NaPa3O8 (I4/mmm) / r²SCAN, of the electrons alone, at long wavelengths / birefringence: 0.018 / refractive index: 2.320
Pb3LaO4Cl (I4mm) / r²SCAN, of the electrons alone, at long wavelengths / birefringence: 0.104 / refractive index: 2.289
KNi2S3 (R-3m) / r²SCAN, of the electrons alone, at long wavelengths / birefringence: 1.663
KNaP2O6 (P1) / r²SCAN, of the electrons alone, at long wavelengths / birefringence: 0.029 / refractive index: 1.501